First-principles data

When a substitutional carbon impurity at the nitrogen site in MoN3W2 in R32 (1/12 substitution) is calculated with r2SCAN, the substitution energy is -0.41 eV.

When Ga substituting for Zn in MgZnSi2O6 in R3 (1 in 4) is calculated with SevenNet-0+D3(BJ) (machine-learned potential), the substitution energy is 0.70 eV.

When a substitutional chromium impurity at the tungsten site in 2H-tungsten disulfide (1/8 substitution) is calculated with rVV10 (remark: doubtful), the substitution energy is 0.57 eV.

We ran PBE on a substitutional chlorine impurity at the selenium site in ordered ZnS0.75Se0.25 in Amm2 (1/4 substitution) and found that its substitution energy is 1.19 eV.

We ran LDA on Al substituting for Sn (next to 5 S and 1 Se) in SnSSe in P1 (1 in 8) (remark: doubtful: it includes the strain energy of another functional's geometry) and found that its substitution energy is -0.92 eV.

When a substitutional silicon impurity at the phosphorus site in As3Li4PZn4 in P-43m (1/4 substitution) is calculated with PBE, the substitution energy is 1.51 eV.

We ran PBEsol on a substitutional indium impurity at the mercury site (site 1 of 2) in ordered Hg0.5Zn0.5S in P3m1 (1/8 substitution) and found that its substitution energy is -0.39 eV.

When a substitutional zinc impurity at the gallium site in ordered Ga0.25Al0.75 in C2/m (1/9 substitution) is calculated with PET-OMat-S (machine-learned potential), the substitution energy is 0.00 eV.

When a substitutional gallium impurity at the nickel site in nickel oxide (NiO) in R-3m (1/14 substitution) is calculated with PBEsol (remark: doubtful: it includes the strain energy of another functional's geometry), the substitution energy is -1.42 eV.

We ran PBE+D3(BJ) on a substitutional lead impurity at the silver site in rock-salt silver chloride in Fm-3m (1/16 substitution) (remark: doubtful: it includes the strain energy of another functional's geometry) and found that its substitution energy is -0.04 eV.

We ran r2SCAN+SOC on a substitutional titanium impurity at the hafnium site in CHfN3Zr3 in Pmmm (1/4 substitution) (remark: doubtful: it includes the strain energy of another functional's geometry) and found that its substitution energy is 0.46 eV.

When a substitutional niobium impurity at the chromium site in Co2CrSi in Fm-3m (1/8 substitution) is calculated with r2SCAN, the substitution energy is -0.45 eV.